Simulation summary

## SiH2I2 on bare C-type (bixbyite) Y2O3(111), adsorbed without dissociation, 0.52/nm²
rev-vdW-DF2//r2SCAN+rVV10 results
remark: not checked against measurements; at best metastable, as a reacted form is lower in r2SCAN+rVV10
E_ads (negative for stable adsorption): -0.59 eV

## amorphous gallium zinc oxide with an atomic Ga:Zn ratio of 5:1, Zn atom (bonded to 4 O; to 5 O without the defect; 2.36 Å from the defect) at an O vacancy (charge +2; the missing O was bonded to 3 Ga and 1 Zn; nearest metals Ga at 1.9 Å, Zn at 2.4 Å, Ga at 2.4 Å, Ga at 2.5 Å and Ga at 3.2 Å)
HSE06 on r2SCAN geometries results
remark: such values missed their lab check; a learned potential made the glass
C_Q (e²qQ/h) of ⁶⁷Zn: -28.2 MHz

## substitutional Ta impurity at a lattice site 2.4 Å beneath the (111) surface of Al
rev-vdW-DF2 results
signed vertical distance of Ta above the clean slab's top atoms: -2.37 angstrom
Δr(Ta) relative to the lattice site: 0.02 angstrom
nearest-neighbor Ta–Al distance: 2.83 angstrom
QTAIM charge of Ta: -0.54 e
maximum displacement of the host atoms: 0.12 angstrom

## 4H-SiC (P63mc), carbon–silicon divacancy (V(C)–V(Si)), 4H polytype, charge 0, spin 1, on the hexagonal site of Si and the quasi-cubic site of C, about Cs symmetry, nucleus: Si with 4 C at 1.83 to 1.91 Å, 1.83 Å from the atom with the most spin, mean of 2 alike, the highest in isotropic coupling's size of 3 such
DD-PBE0 on HSE06 geometries results
remark: the ground state is unsure
Voronoi atomic spin population ρ: 0.008 electrons

## Rh (Fm-3m), W on Rh's site at the coherent twin boundary on (111)
r2SCAN results
remark: this method missed its lab check
Δγ per 1% of sites (dilute random solution estimate): -8.0 mJ/m²

## cubic zinc-blende (F-43m) GaN with 6.25% O on the anion sublattice and compensating cation vacancies on 2.08% of cation sites, unstrained Ga47N45O3 supercell
r2SCAN+rVV10 results
cell volume normalized per cation site: 22.58 Å^3

## gas-phase reaction GaMe2Et → GaMe2 + Et
a collision-limit estimate on PBE0-D3(BJ) results
remark: not checked against measurements
upper bound on log10(k∞/s⁻¹) at 200 °C: -12.0
upper bound on log10(k∞/s⁻¹) at 300 °C: -6.6
upper bound on log10(k∞/s⁻¹) at 400 °C: -2.7

## N_O defect in melt-quenched amorphous InGaZnO4 (quench rate: 3 K/ps), site: O, original bonds: O–Ga 1.89 Å, O–Ga 1.89 Å, O–Ga 1.92 Å
r2SCAN results
remark: a learned potential made the glass; not checked against measurements, and a related check on crystals missed; the RPA puts such levels lower in energy; one site in one model; includes a lasting rearrangement of the glass
(1+/1-) CTL below the CBM: 0.66 eV

## Si-terminated MoSi2(10-11) slab (hexagonal bulk structure) with SiHF3 adsorbed
r2SCAN+rVV10//rev-vdW-DF2 results
remark: the same calculation in rev-vdW-DF2 missed its lab check
adsorption energy (negative values indicate binding): -0.27 eV
energy of formation from HF(g), SiH4(g) and H2(g): -4.42 eV

## P21/c ZrO2 co-doped with 12.5% Y and 6.25% Ce on the cation sublattice, charge-compensated by vacancies on 3.12% of O sites, no applied stress, one SQS realization with cell contents Zr26Y4Ce2O62
r2SCAN results
mean static dielectric constant at fixed strain: 20.6
smallest principal component of the clamped static dielectric tensor: 18.4
intermediate principal static κ at fixed strain: 20.7
largest principal low-frequency dielectric constant, clamped (fixed strain): 22.6

## NiSi (Pnma), free-standing [010] NW (diameter 0.6 nm), longitudinal transport at 300 K, one 8-atom Ni4Si4 unit per period
r2SCAN results
remark: not checked against measurements
conductance in the ballistic limit: 3.77 G₀
ballistic conductance per unit cross-sectional area: 1.03 ×10¹⁵ S/m²
ballistic conductance per area normalized to the bulk value: 1.81
CRTA conductivity divided by the bulk value at identical τ: 0.902

## clean RuAl(110), surface Al atom (bonded to 6 Ru and 3 Al, and to F of the adsorbate; level with the adsorbate-free surface's top heavy atom) beside reacted MoF6 (split into F5Mo (on Al and Ru) and F (on Al and Ru)), at a coverage of 1.00/nm²
RPBE ΔSCF on r2SCAN+rVV10 geometries results
remark: its lab check passed, but had no case like this; other products may be lower
Al 2p3/2 binding energy shift relative to the substrate peak: 0.63 eV

## TaNiGe (Pnma), b is the shortest and c the longest lattice vector
r2SCAN results
unit-cell edge length a: 6.263 angstrom
b: 3.744 angstrom
c-axis lattice parameter: 7.153 angstrom

## nitrided SiO2 on 4H-SiC(11-20), C atom (bonded to 4 Si at 1.91 to 1.96 Å; 0.6 Å into the 4H-SiC from the interface) in a stack
HSE06 results
remark: one small model of the interface
C IAO charge (ground state): -1.08 e

## TS of the ligand exchange SiH2Cl2(g) + Al(CH3)3(g) → SiH2ClCH3(g) + Al(CH3)2Cl(g), reaction path with spin multiplicity 1
ωB97X-D3(BJ) results
magnitude of ν_imag: 158 1/cm
Si–Al bond length (additional bond between the reactants): 2.82 angstrom
bond order (Mayer) of the additional Si···Al bonding interaction between the reactants: 0.15
net Hirshfeld charge on the first reactant moiety: -0.10 e

## Ru(0001), with a quarter layer of O in hcp hollows (2×2), N atom (in N2; bonded to N) of reacted N2O (split into N2 (on Ru) and O (on Ru)), coverage 0.99 per nm²
r2SCAN+rVV10 results
remark: other products may be lower
N–N bond length: 1.11 angstrom
vertical distance above the highest heavy atom of the adsorbate-free surface: 1.9 angstrom